Simulation summary

At the r2SCAN level, the V_Co–C complex in CoAl (cobalt monoaluminide) (space group #221) (1 Co and 4 Al around the carbon atom) (remark: run without spin, though r2SCAN would give the crystal moments) shows a shortest C-Co interatomic distance of 1.93 Å, a shortest C-Al interatomic distance of 2.04 Å and an off-center displacement of C from the vacancy at the nearest ideal Co site of 0.96 Å.
At the RPBE level, the carbon interstitial in Co (cobalt metal) (space group #225) (ferromagnetic state, most favorable site, C–Co coordination number 6) shows a shortest C-Co interatomic distance of 1.88 Å and a d(C–nearest ideal Co site) of 1.78 Å.